Calculations on InGaS2 (P-3m1) (+1.5% biaxial strain in the (0001) plane, other dimensions held) with PBE+D3(BJ) yield an avg. NN distance rNN of 2.457 Å, a smallest first-neighbour distance of gallium of 2.404 Å and a longest center-to-vertex distance in the Ga coordination polyhedron of 2.632 Å.